Rh(100) with adsorbed CHCHC
functional: rev-vdW-DF2
shortest bond from adsorbate C to surface Rh: 1.93 Å
longest C-C bond length within the adsorbate: 1.44 Å
C-H bond length within the adsorbate: 1.10 Å